Simulation summary

compound; symmetry; system; method; remark; result; measured
BiSBr; Pnma, #62; on the lattice of BiSI; rev-vdW-DF2; -; effective mass of electrons 0.41 m0; -
BaSrSTe; R3m, #160; -; r2SCAN+rVV10; -; hole conductivity effective mass (directional harmonic mean) 0.501 m0; -
TaMoAuAl5; Pmm2, #25; +1% biaxial strain in the (100) plane; r²SCAN; -; "density of states within about 0.2 eV of the Fermi energy 0.274 states/eV per atom; energy relative to the unstrained structure 2.139 meV/atom; mean biaxial stress (tension positive) 2.192 GPa"; -
Ca3Cu2O4Cl2; I4/mmm, #139; -; r²SCAN; -; "unit-cell parameter a 3.847 Å; c 21.44 Å; mass per unit volume 4.000 g/cm^3; nearest-neighbor distance averaged over all atoms 2.235 Å; shortest O–neighbor distance in the first coordination shell 1.925 Å; longest O–neighbour distance in the first coordination sphere 1.925 Å"; a = 3.861 Å (powder)
Mn2FeGa3; P4/mmm; -; GGA-PBEsol; -; magnetic moment 0.34 Bohr magnetons per atom; -
Na2TlPTe4; I-42m, #121; -; MS2; -; effective mass of electrons 0.52 m0; -
HgMnSeTe; P3m1, #156; -; GGA-PBEsol; -; magnetic moment 1.23 Bohr magnetons per atom; -
Nb3Al2; P4/mbm, #127; at 20 GPa; r²SCAN; -; ΔV/V -9.427 %; -
SnReS4; C2/m, #12; at 4 GPa; LDA; -; magnetic moment 0.00 Bohr magnetons per atom; -
LaIn2BiSe4; P2/m, #10; -; r²SCAN; doubtful: the gap is so narrow that the bands may be inverted; hole conductivity effective mass (directional harmonic mean) 0.331 m0; -
C2H6N4Se2; P21/c, #14; -; HSE06+D3(BJ); -; effective mass of electrons 3.12 m0; -
Nb2WVO8; Cmmm; -; HSE; not the ground state; "density of states within about 0.4 eV of the Fermi energy 0.098 states/eV per atom; spin polarization near the Fermi level 7.35 %"; -
Hf2TaWCr8; P-4m2, #115; -; GGA-PBEsol; -; B0 242 GPa; -
ordered Nb0.8Ta0.2C; I4/m, #87; -; r²SCAN; -; "density of states within about 0.2 eV of the Fermi energy 0.345 states/eV per atom; isotropic shear modulus μ (Hill approximation) 210.6 GPa; modulus of elasticity (Hill average) 517.4 GPa; elastic modulus C11 643.2 GPa; elastic modulus C12 158.9 GPa; elastic modulus C13 148.0 GPa"; -
CV2; P-3m1, #164; -2% biaxial strain in the (11-20) plane; GGA-PBEsol; -; "density of states within about 0.2 eV of the Fermi energy 0.550 states/eV per atom; mean Fermi velocity ⟨vF⟩ 2.232 10⁵ m/s; energy relative to the unstrained structure 14.25 meV/atom; mean biaxial stress (tension positive) -11.04 GPa"; -
C5H7N11O6; P-1, #2; at 0.5 GPa; vdW-DF-cx; -; theoretical lowest direct bandgap 1.664 eV; -